Task: estimate the result of a mean-field microkinetic model on optB88-vdW//rev-vdW-DF2 (worse than guessing on published processes) for Cu(hfac)2/N2O thermal ALD of Cu on Cu(111) (doses: 10 Pa for 2 s then 100 Pa for 10 s, with 5 s purges, hfac: hexafluoroacetylacetonate) (remark: this model missed its lab check; the precursor already loosens a ligand as it lands; the model has no sink for the precursor's carbon, so any that stays limits growth; saturation is unsure, as dense layers rebuild the surface; no growth of Cu, with solid Cu2O favoured; that may be false, as this functional puts deposition too far uphill).
Answer: net GPC (Cu, 400 °C) 0.00 atoms/nm²